Calculated properties

[r2SCAN+rVV10] Cs5AgI4 (P4/m): mean atomic volume = 46.1 Å³ per atom
[r2SCANh] MgHgTe2 (R3m): formation energy from the elements = -0.66 eV atom⁻¹
[r2SCAN+rVV10] carbon bisulfide (Cmce): total magnetic moment per atom = 0.00 μB per atom
[HSE06] lanthanum scandium oxide (R3c): total magnetic moment per atom = 0.00 μB per atom
[r²SCAN] LiRh3O6 (Pnma): K_0 = 163 GPa
[r2SCAN+rVV10] BaLaPdPt (Pmmn): total magnetic moment per atom = 0.00 μB per atom
[r²SCAN] tetragonal Heusler Rh2MnSb: crystallographic density D_x = 10.38 g/cm3, energy above the lowest-energy combination of other phases = 29 meV/atom, atomization energy per atom = 4.66 eV atom⁻¹, density of states at the Fermi level = 0.32 per eV per atom
[r²SCAN] Cu4Ti3O8 (R-3m): modulus of rigidity (G) = 52 GPa, elastic modulus (E) = 140 GPa
[RPBE] (0001)-oriented CoRu3 surface (P63/mmc): RPBE E_ad(CO) = -1.56 eV
[HSE06] GeAs2Se (Pmc21): calculated energy gap = 0.16 eV
[HSE06] KGdCuWO6 (P1): mean atomic volume = 12.4 Å³ per atom
[r2SCAN+U] Li2NiO3 (C2/m): total magnetic moment per atom = 0.00 μB per atom
[the RPA on formation and cohesion (on r2SCAN's orbitals)] WMnIr2 (P4/mmm): RPA cohesive energy = 6.70 eV atom⁻¹
[r²SCAN] Ba2TaNbO5N (P4/nmm): mean atomic volume = 13.8 Å³ per atom
[r²SCAN] KTiON (I212121): crystallographic density D_x = 2.92 g/cm3, atomization energy per atom = 5.29 eV atom⁻¹
[r2SCANh] Tl4Sr8AlNb10ReO40 (P4/m): total magnetic moment per atom = 0.00 μB per atom
[r2SCAN+U] tetragonal zircon BiVO4 (I41/amd): K_0 = 125 GPa; vs measured: BiVO4 (C2/c): bulk modulus 150 GPa
[HSE06] Ca5Y2O7 (I4/mmm): formation energy from the elements = -2.95 eV atom⁻¹
[RPBE] (11-1)-oriented La2Ir2Al surface (C2/c) (remark: on (11−1), nearest to Ir): final-state energy E_FS for N2 dissociation (adjacent fragments, RPBE) = -0.16 eV
[r²SCAN] L12 VCo3: crystallographic density D_x = 8.73 g/cm3, energy above the lowest-energy combination of other phases = 42 meV/atom, atomization energy per atom = 4.75 eV atom⁻¹, density of states at the Fermi level = 0.66 per eV per atom
[PBEsol] Ni3GaSi5 (Imm2): modulus of rigidity (G) = 69 GPa, elastic modulus (E) = 181 GPa
[r²SCAN] WAs (Pnma): total magnetic moment per atom = 0.00 μB per atom
[a fit to the RPA's screening (on r2SCAN's bands)] caesium nitrite (P3121): screening wave vector = 1.33 Å⁻¹
[r²SCAN] CoCuAl2 (Fm-3m), (111) surface: WF = 4.33 eV